| compound | case | functional | remark | result |
|---|---|---|---|---|
| reaction in water in which peracetic acid oxidizes the Si–Si bond of SiH(SiH3)F–SiH3 (a molecular model of silicon) | 1 M etchant, +3 explicit H2O, multi-step oxidation | ωB97M-V/SMD//B3LYP-D4 | this method missed its lab check | electronic energy of the reactant complex relative to the separated reactants -32.2 kJ/mol; electronic energy of the first transition state relative to the separated reactants (Si-O forms and 2 H transfers) -11.4 kJ/mol; electronic energy of the intermediate relative to the separated reactants (adduct) -17.6 kJ/mol; electronic energy of the second transition state relative to the separated reactants (Si-O forms, Si-Si breaks, O-O breaks and 2 H transfers) 21.7 kJ/mol; electronic energy of the product complex relative to the separated reactants -573.6 kJ/mol |
| Ga-doped wurtzite Al0.75Sc0.25N with Ga on 16.7% of cation sites | fully relaxed, single Al28Sc12Ga8N48 SQS | r²SCAN+rVV10 | - | mean Born effective charge of N (perpendicular to c) -2.72 e; mean Born effective charge of N (along c) -2.87 e |